When ordered In0.8Ga0.2P0.6As0.4 [No. 160] (-1.5% uniaxial strain along [11-20]) is calculated with DFT (PBEsol), the min. optical phonon freq. at Γ (imag. as negative) is 32.60 cm-1.